Calculations on zinc-blende Sn0.5Ge0.5 (under 2 GPa) with TM yield a theoretical band gap of 0.00 eV. Calculations on Y5GaN6 (P2/m) (on the lattice of Sc5GaN6) with HSE06 yield a theoretical band gap of 0.82 eV. With r²SCAN+SOC, we obtain for MgRu2ZnGa2 (P-3m1) a theoretical band gap of 0.00 eV. Calculations on Cs2PbBr6 (Fm-3m) with HSE06 yield a theoretical band gap of 1.58 eV.